With DFT (r2SCAN), we obtain for YMgAu4 in No. 216 an enthalpy of formation of -0.52 eV per atom.